compound, symmetry, functional, remark, mixing energy relative to SiO2 and GeO2 in the P6222 structure [meV per atom]
Si2GeO6, C222, DFT-PBE, doubtful: it includes the strain energy of another functional's geometry, 4.679